| formula | symmetry | case | theory | result |
|---|---|---|---|---|
| TiNbSi4 | F222 | -0.75% uniaxial strain along [001] | GGA-PBEsol | longest distance from Nb to its first shell of neighbours 2.792 Å; mean transverse strain 0.131 % |
| Nb1 Sn2 | Fddd, no. 70 | uniaxially strained by -0.5% along [010] | DFT-LDA | longest distance from Nb to its first shell of neighbours 2.929 Å; mean transverse strain 0.164 % |
| Mo3 Nb1 S8 | Imm2, no. 44 | biaxial ε_∥ = +0.8%, (010) plane | PBE+D3(BJ) | longest distance from Nb to its first shell of neighbours 2.451 Å; strain normal to the (010) plane -0.222 % |
| Mo1 N3 Nb1 Ti1 | Amm2, no. 38 | biaxial ε_∥ = -0.8%, (001) plane | r²SCAN | longest distance from Nb to its first shell of neighbours 2.186 Å; strain normal to the (001) plane 0.403 % |